Calculated properties

[r²SCAN with HSE06 band edges] NbB on β-Ga2O3(001) (remark: this method failed its lab check): Schottky barrier Φn = 0.36 eV, Schottky barrier Φp = 3.82 eV
[r²SCAN+rVV10 with HSE06 band edges] RuAl (110)–CdF2 (110) (fluorite type) interface: Schottky barrier Φn = 0.06 eV
[r²SCAN with HSE06 band edges] VGe2/AlGaN2 (0001) contact (remark: this method failed its lab check): Schottky barrier Φn = 1.96 eV, Schottky barrier Φp = 2.23 eV
[r²SCAN+rVV10 with HSE06 band edges] Ru (0001) [P6_3/mmc]/Ge2Sb2Te5 (0001) [P-3m1] stack (remark: this method failed a lab check: a barrier's change between two metals on one substrate): Schottky barrier Φn = 0.01 eV, Schottky barrier Φp = 0.32 eV
[r²SCAN+rVV10 with HSE06 band edges] Ag(001) on TiO2(101) (rutile structure): Schottky barrier Φn = 0.41 eV; vs lab value: Ag on TiO2: Schottky barrier for electrons = 0.9 eV (approximate, after annealing in air at 250 C for 1 h, I-V)
[r²SCAN with HSE06 band edges] VPd3 on AlGaN2(000-1) (remark: this method failed its lab check): Schottky barrier Φn = 2.32 eV, Schottky barrier Φp = 1.87 eV
[r²SCAN with HSE06 band edges] HfNi2Si2/β-Ga2O3 (100) contact (remark: this method failed its lab check): Schottky barrier Φn = 0.10 eV, Schottky barrier Φp = 4.08 eV
[r²SCAN+rVV10 with HSE06 band edges] MnAl (001) [P4/mmm]/NdScO3 (100) [Pnma] stack (remark: this method failed a lab check: a barrier's change between two metals on one substrate; 4f levels left out): Schottky barrier Φn = 1.26 eV, Schottky barrier Φp = 4.86 eV
[r²SCAN with hybrid band edges] a-Y0.8Zr0.2O1.6 on top of GaN (remark: a learned potential made the glass; this method failed a lab check: barrier for electrons): electron injection barrier = 1.123 eV
[r²SCAN with HSE06 band edges] TaCr2/InGaAs2 (001) contact (remark: this method failed its lab check): Schottky barrier Φn = -0.02 eV, Schottky barrier Φp = 0.54 eV
[r²SCAN with HSE06 band edges] WNi4 on AlGaAs2(001) (remark: this method failed its lab check): Schottky barrier Φn = 0.96 eV, Schottky barrier Φp = 0.78 eV
[r²SCAN with hybrid band edges] a-Hf0.5Si0.5O1.22N0.52 on top of Si (remark: a learned potential made the glass; this method failed its lab check): electron injection barrier = 1.507 eV, hole injection barrier = 2.865 eV